{"formula": "LuZnGa3", "sg": "I4mm", "xc": "DFT-r2SCAN", "cell volume per atom [A^3/atom]": 18.0}
{"formula": "RhTa", "sg": "P4/mmm, no. 123", "xc": "DFT-HSE06", "cell volume per atom [A^3/atom]": 15.5}